Computed values

We ran TASK on TlAgTe [Pnma] (ε_biax = +1.6% in the (001) plane) and found that its theoretical smallest direct gap is 1.438 eV.